{"compound": "aqueous-phase [Rh(C₃H₄N₂)(H₂O)₅]3+", "system": "octahedral, singlet, ligand bound by 1 ring N, protonated at ring N; ligand, in any protonation state: imidazole", "method": "B3LYP-D4/C-PCM with no outer waters", "Rh–N(ring) distance [angstrom]": 1.993, "length of the shortest Rh–OH₂ bond [angstrom]": 2.045, "greatest rhodium–oxygen bond length to an aqua ligand [angstrom]": 2.098}